compound; case; functional; Ea of the reverse step, with the products adsorbed apart as the reference [eV]
O2* → 2 O* on Me-amd-precovered Ru(10-15) (2.4 Me-amd nm⁻²); 1.69 nm² cell, Me-amd: N,N'-dimethylacetamidinate; RPBE//rev-vdW-DF2; 3.38